Simulation summary

Calculations on the (10-10) face of HfRhAs in #189 (d_slab = 17.2 Å) with DFT (r2SCAN) yield an average nearest-neighbor distance of 2.576 Å, a film thickness measured between the outermost atomic centers of 15.86 Å and a shortest nearest-neighbor distance of 2.467 Å.
With hybrid DFT (HSE06), we obtain for the (11-20) face of MgZn3Se3Te in #160 (d_slab = 6.2 Å) an average nearest-neighbor distance of 2.457 Å, a film thickness measured between the outermost atomic centers of 4.770 Å and a shortest nearest-neighbor distance of 2.390 Å.
Calculations on the (10-10) face of Ta2AlC MAX phase (d_slab = 13.3 Å) with DFT (r2SCAN) yield an average nearest-neighbor distance of 2.311 Å, a film thickness measured between the outermost atomic centers of 12.01 Å and a shortest nearest-neighbor distance of 2.124 Å.
With DFT (r2SCAN), we obtain for the (001) face of LaPd4Sn6 in #121 (d_slab = 15.0 Å) an average nearest-neighbor distance of 2.693 Å, a film thickness measured between the outermost atomic centers of 14.16 Å and a shortest nearest-neighbor distance of 2.549 Å.
With DFT (PBEsol), we obtain for a (101)-cut slab of Fe8N (about 8 Å thick, with manganese in place of the outermost iron) an average nearest-neighbor distance of 1.995 Å, a thickness excluding van der Waals radii of 7.008 Å and a substituent–host nearest-neighbor distance in the film of 1.830 Å.
With DFT (r2SCAN), we obtain for the (010) surface of NbVSb4 in Cm (7.2 Å film) an average nearest-neighbor distance of 2.734 Å, a film thickness measured between the outermost atomic centers of 5.787 Å and a shortest nearest-neighbor distance of 2.621 Å.
Calculations on the (110) face of ZrPbO4 in #109 (d_slab = 9.8 Å) with hybrid DFT (HSE06) yield an average nearest-neighbor distance of 2.045 Å, a film thickness measured between the outermost atomic centers of 9.432 Å and a shortest nearest-neighbor distance of 1.976 Å.
With DFT (r2SCAN), we obtain for the (110) face of MgPdAu6 in #69 (d_slab = 7.0 Å) an average nearest-neighbor distance of 2.846 Å, a film thickness measured between the outermost atomic centers of 4.788 Å and a shortest nearest-neighbor distance of 2.789 Å.